First-principles data

BaCo2P2O8 (P-3, trigonal) / PBEsol+DMFT at 600 K with no U on the anions / photon energy at which an insulator's DMFT absorption coefficient reaches 5 μm⁻¹ 5.2 eV / optical absorption coefficient α at λ = 633 nm (DMFT) 0.0 per μm / DMFT reflectance at 633 nm 6 % / E_g (paramagnetic, DMFT optics) 3.9 eV / α_sol (200 nm insulator film, DMFT) 0.00 %
CaB2C6 (Cccm) / r²SCAN+rVV10 / total magnetic moment per atom 0.00 Bohr magnetons per atom